Simulation summary

HSE06 hybrid DFT run on MoGeC2 [P3m1] finished: density of states within about 0.2 eV of the Fermi level = 0.295 states/eV per atom
DFT (PBEsol) run on B3GaInSb5 [Cm] finished: density of states within about 0.2 eV of the Fermi level = 0.070 states/eV per atom
optB86b-vdW run on intermetallic ScZrAl [P4/nmm] finished: density of states within about 0.2 eV of the Fermi level = 0.793 states/eV per atom
DFT (PBEsol) run on intermetallic ZnTi [P-6m2] finished: density of states within about 0.2 eV of the Fermi level = 0.854 states/eV per atom, Drude plasma energy (mean over directions) = 3.774 eV, Drude plasma energy (in the basal plane) = 4.387 eV, Drude plasma energy (along c) = 2.058 eV, resistivity times mean free path, ρλ (mean over directions) = 12.17 10⁻¹⁶ Ω m², resistivity times mean free path, ρλ (in the basal plane) = 9.391 10⁻¹⁶ Ω m²
vdW-DF3-opt2 run on TaPdSi (tantalum palladium silicide) [P-62m] finished: density of states within about 0.2 eV of the Fermi level = 0.799 states/eV per atom
BEEF-vdW run on intermetallic TiNbCu3Al [Amm2], at the lattice parameters of TiNbRu3Al finished: density of states within about 0.2 eV of the Fermi level = 0.942 states/eV per atom
BEEF-vdW run on Ta3Rh5 [Cmmm], +0.8% biaxial strain in the (001) plane finished: density of states within about 0.2 eV of the Fermi level = 0.856 states/eV per atom, energy relative to the unstrained cell = 1.375 meV/atom, mean in-plane stress, positive in tension = 1.901 GPa
DFT (PBEsol) run on intermetallic NbRu4Mo [P-6m2] (remark: doubtful: the average over energy may be far from the value at the Fermi level itself, and can even change the other way) finished: density of states within about 0.2 eV of the Fermi level = 0.465 states/eV per atom
r2SCAN meta-GGA run on intermetallic Y2AgSn [Amm2] finished: density of states within about 0.2 eV of the Fermi level = 0.619 states/eV per atom, mean Fermi velocity = 3.092 10⁵ m/s, Drude plasma energy (mean over directions) = 2.604 eV, resistivity times mean free path, ρλ (mean over directions) = 29.91 10⁻¹⁶ Ω m²
rSCAN run on intermetallic RuPt3 [Pmmm] finished: density of states within about 0.2 eV of the Fermi level = 1.290 states/eV per atom
DFT (PBEsol) run on HfAl2Si [I4/mmm] finished: density of states within about 0.2 eV of the Fermi level = 0.387 states/eV per atom, mean Fermi velocity = 5.905 10⁵ m/s, Drude plasma energy (mean over directions) = 5.247 eV, Drude plasma energy (in the basal plane) = 4.976 eV, Drude plasma energy (along c) = 5.751 eV, resistivity times mean free path, ρλ (mean over directions) = 12.01 10⁻¹⁶ Ω m²
HSEsol run on La4RuIr [Cmmm] finished: density of states within about 0.2 eV of the Fermi level = 0.538 states/eV per atom
DFT-LDA run on L12 InPt3 [Pm-3m], +1.6% biaxial strain parallel to (111), zero out-of-plane strain finished: density of states within about 0.2 eV of the Fermi level = 0.754 states/eV per atom, mean Fermi velocity = 3.958 10⁵ m/s, energy relative to the unstrained cell = 12.50 meV/atom, mean in-plane stress, positive in tension = 7.872 GPa
DFT (PBEsol) run on HfV3Ga2N2 (hafnium vanadium gallium nitride) [P3m1] finished: density of states within about 0.2 eV of the Fermi level = 0.697 states/eV per atom, shear modulus (Hill average) = 108.1 GPa, Young's modulus (Hill average) = 271.0 GPa, elastic constant C11 = 304.6 GPa, elastic constant C12 = 97.90 GPa, elastic constant C13 = 136.7 GPa
GW (G₀W₀@PBEsol) run on intermetallic FeZn [Pm-3m] finished: density of states within about 0.2 eV of the Fermi level = 0.999 states/eV per atom, spin polarisation near the Fermi level = -53.95 %
HISS run on MAX-phase CGaV2 finished: density of states within about 0.2 eV of the Fermi level = 0.409 states/eV per atom